| crystal | case | theory | remark | initial-state indium 1s core-electron binding energy minus its mean value in the film without defects [eV] |
|---|---|---|---|---|
| low-density amorphous InGaZnO4 (4.75 g/cm³) | In atom (neighbours O at 2.08, 2.10, 2.11, 2.12 and 2.27 Å; nearest metal Zn at 3.00 Å), defect-free, quenched sample 8 | r²SCAN | not checked against measurements; a learned potential made the glass | -0.13 |